Calculated properties

La$_{2}$PtCuGe$_{4}$ (lanthanum platinum copper germanide) (Amm2, orthorhombic), (010) face, 10.9 Å film by r2SCAN+SOC → work function 3.8 eV
TiMn$_{2}$Sb (titanium manganese antimonide) (Fm$\bar{3}$m, cubic), (110) face, 6.4 Å film by DFT (PBEsol) (remark: doubtful) → work function 4.3 eV
W$_{2}$Al intermetallic, (11$\bar{2}$0) thin film, about 13 Å thick ({110} on the underlying cubic axes), with Ge for the outermost Al by r2SCAN meta-GGA → work function 4.7 eV
Y$_{3}$Pd$_{2}$Ga$_{3}$Ge (yttrium palladium gallium germanide) (P$\bar{6}$2m, hexagonal), (10$\bar{1}$0) face, 12.7 Å film by SCAN+rVV10 → work function 3.3 eV
AlB2 (P6/mmm), (10-11) surface, 10.2 Å film by r2SCAN meta-GGA (remark: doubtful) → work function 4.3 eV
ThSi$_{2}$ (thorium silicide) (P6/mmm, hexagonal), (11$\bar{2}$0) face, 12.3 Å film by r2SCAN+SOC → work function 3.7 eV
Ca$_{3}$Sn intermetallic (P6$_{3}$/mmc, hexagonal), (0001) face, 11.1 Å film by mBEEF → work function 3.2 eV
La$_{2}$Pt$_{3}$NiIn$_{2}$ intermetallic (P3m1, trigonal), (11$\bar{2}$0) face, 9.1 Å film by r2SCAN meta-GGA → work function 3.5 eV
Ir2CoPt (R3m), (11-20) surface, 8.1 Å film by HISS (remark: doubtful) → work function 4.6 eV
MoMn$_{2}$B$_{4}$ (molybdenum manganese boride) (Immm, orthorhombic), (100) face, 7.5 Å film by HISS (remark: doubtful) → work function 4.8 eV
ZrVSb (I4/mmm), (100) surface, 8.0 Å film by HSE06 hybrid DFT → work function 4.2 eV
Ag2In, (101) film, about 8 Å thick ({610} on the underlying cubic axes), with Au for the outermost In by BEEF-vdW → work function 4.6 eV
W$_{7}$Co$_{6}$ intermetallic (R$\bar{3}$m, rhombohedral), (10$\bar{1}$1) face, 12.2 Å film by HSE06 hybrid DFT → work function 4.7 eV
TiMnFeCo intermetallic (F$\bar{4}$3m, cubic), (110) face, 4.0 Å film by r2SCAN meta-GGA (remark: doubtful) → work function 4.5 eV
MgAl$_{2}$Se$_{4}$ (magnesium aluminum selenide), Ge on the Al site in a sheet, 1 in 8 by HSE06 hybrid DFT (remark: doubtful) → work function 4.6 eV
Ni$_{2}$SnSb (nickel tin antimonide) (P$\bar{6}$m2, hexagonal), (11$\bar{2}$0) face, 9.8 Å film by r2SCAN+rVV10 → work function 4.8 eV
Mg$_{3}$Y$_{3}$Ir$_{2}$Au intermetallic, (10$\bar{1}$0) thin film, about 13 Å thick (on the ordered crystal's own axes), with Sc for the outermost Y by TASK → work function 2.8 eV
NiHfAs$_{2}$ (nickel hafnium arsenide), (001) thin film, about 13 Å thick (on the ordered crystal's own axes), with P for the outermost As by DFT-LDA → work function 4.6 eV
Ni$_{4}$Au$_{2}$Si$_{7}$ (nickel gold silicide) (C2/m, monoclinic), (001) face, 14.9 Å film by rMS-RPBEl → work function 4.7 eV
CoZnSn intermetallic, (100) thin film, about 10 Å thick (on the ordered crystal's own axes), with Fe for the outermost Co by r2SCAN meta-GGA (remark: doubtful) → work function 4.4 eV
PdAuCuSn2, (11-20) film, about 9 Å thick (on the ordered crystal's own axes) by HSE06 hybrid DFT → work function 4.5 eV
Ni$_{3}$Si$_{4}$ (nickel silicide) (C2/m, monoclinic), (010) face, 7.2 Å film by r2SCAN meta-GGA → work function 5.1 eV
Au$_{2}$Sn intermetallic (I4/mmm, tetragonal), (110) face, 13.1 Å film by r2SCAN+SOC → work function 4.6 eV
Fe$_{2}$Ir intermetallic (Cmcm, orthorhombic), (001) face, 8.0 Å film by r2SCAN meta-GGA (remark: not the ground state; doubtful) → work function 5.0 eV
(100)-oriented WGeAs surface (C2/m, monoclinic), 12.0 Å film by DFT-LDA → work function 5.1 eV
SrRuP (strontium ruthenium phosphide) (P4/nmm, tetragonal), (100) face, 4.0 Å film by DFT (PBEsol) → work function 3.6 eV
MnNi$_{4}$Ge (manganese nickel germanide), (100) thin film, about 11 Å thick (on the ordered crystal's own axes), with Pd for the outermost Ni by r2SCAN meta-GGA → work function 4.5 eV
TiTa$_{2}$NbC$_{4}$ (titanium tantalum niobium carbide) (I$\bar{4}$m2, tetragonal), (100) face, 8.8 Å film by r2SCAN meta-GGA → work function 3.5 eV
TiMnSb (titanium manganese antimonide) (P4/nmm, tetragonal), (001) face, 6.0 Å film by WC → work function 3.7 eV
(311)-oriented body-centered cubic Au surface, 3.4 Å film by DFT (PBEsol) → work function 5.3 eV; vs measured: Au (fcc, Fm-3m): work function = 5.22 eV (293 K, photoelectric)
Sc3Pd2Zn3 (P-62m), (10-10) surface, 11.9 Å film by r2SCAN+D3(BJ) → work function 3.5 eV
HfTi$_{2}$Si$_{2}$ (hafnium titanium silicide) (P4/mbm, tetragonal), (100) face, 6.9 Å film by DFT (PBEsol) → work function 4.0 eV